Calculated properties

formula	system	functional	remark	result
aqueous oxidation of the Si-H bond of Si-H at a corner of a ten-atom cage cut from silicon and capped with H, as on a (111) face (a cluster model of silicon) by H2O2	stepwise oxidative pathway, 1 M etchant, 3 added explicit waters	ωB97M-V/C-PCM//B3LYP-D4	this method missed its lab check	Gibbs energy of activation at 25 °C taken as the largest increase from the reactants or any preceding minimum 150.4 kJ/mol; log10 of the pseudo-first-order Eyring rate constant per bond in s⁻¹ at 25 °C and 1 mol/L etchant -13.6
clean α-Al$_2$O$_3$(0001)	Cl atom (bonded to Al of the surface) of reacted BCl3 (split into BCl2 (on Al and O) and Cl (on Al)), coverage 0.73 × 10¹⁴ cm⁻²	r²SCAN ΔSCF on r²SCAN+rVV10 geometries	not checked against measurements; other products may be lower	Cl 2p3/2 core-electron binding energy shift (ΔCEBE) relative to Cl bound to B in an isolated BCl$_3$ molecule -3.59 eV; initial-state part of BE(Cl 2p3/2) − BE(2p3/2 of B-bonded Cl in BCl$_3$ gas) -2.71 eV; core-hole screening part of the Cl 2p3/2 CLS relative to Cl bonded to B in an isolated BCl$_3$ molecule -0.88 eV
gaseous Ni(dmap)	name: (1-dimethylamino-2-propoxo)nickel	ωB97M-V//ωB97X-D3(BJ)	not checked against measurements	vertical ionisation energy (VIE) 6.60 eV; adiabatic ionisation energy 6.43 eV; vertical EA 0.07 eV
a-In–Ga–Zn–O with cation ratio In:Ga:Zn = 2:1:1	Zn atom (with a share of the trapped electrons; neighbours O at 1.88 and 2.03 Å; H at 1.76 Å; nearest metal In at 2.68 Å; 1.47 Å from the defect) at an O vacancy holding one H (charge -1; as H on metal; the missing O was bonded to 2 In and 2 Zn; nearest metals Zn at 1.5 Å, In at 2.1 Å, In at 2.2 Å, Zn at 2.4 Å and In at 3.4 Å)	DFT (r2SCAN)	not checked against measurements; a learned potential made the glass; it may ionize in a larger cell; metals trap two of the electrons, and in HSE06 such forms are almost never as stable as charge +1; without the cell's charged background, about 0.2 eV higher per unit of positive charge; with the core hole its sign may differ	ΔE$_B$(Zn 1s, initial state) with respect to the pristine-film Zn average 1.26 eV; defect-induced initial-state shift in the Zn 1s binding energy of the same atom 1.37 eV
polar o-ZrO$_2$ co-doped on the cation sublattice with Y (3.12%) and Ta (3.12%)	zero pressure, single Zr$_{30}$YTaO$_{64}$ SQS realization, uniform (no nucleation or domain walls) switching through the tetragonal phase	r²SCAN+rVV10	-	mean anion displacement between the two polarization states, relative to the cations 0.573 angstrom; effective charge of an anion over its travel -1.97 e
isolated neutral Ti–Ge atom pair	lowest-energy electronic solution found	scalar-relativistic r²SCAN	-	HOMO energy at 0.6 Å -2.85 eV; HOMO energy at 0.7 Å -3.61 eV; HOMO energy at 0.8 Å -3.71 eV; HOMO energy at 0.9 Å -4.09 eV; HOMO energy at 1 Å -3.87 eV; HOMO energy at 1.1 Å -3.05 eV
clean Mo(110) surface	C atom (in C2H5; bonded to 3 H and C, and to Mo of the surface) of reacted EtI (split into C2H5 (on Mo) and I (on Mo)), coverage 0.89 × 10¹⁴ cm⁻²	RPBE ΔSCF on r²SCAN+rVV10 geometries	its lab check passed, but had no case like this; other products may be lower	E$_B$(C 1s) (E$_F$ = 0, calibrated to one experimental line) 285.20 eV
P21/c-phase Hf$_{0.75}$Zr$_{0.25}$O$_2$ with an uncompensated oxygen-vacancy concentration of 6.25% of oxygen sites	unstressed, disorder represented by a single Hf$_{24}$Zr$_8$O$_{60}$ quasirandom cell	r²SCAN+rVV10	not checked against measurements	bulk modulus (Voigt–Reuss–Hill average) 168 GPa; Hill average of the shear modulus, μ$_H$ 97 GPa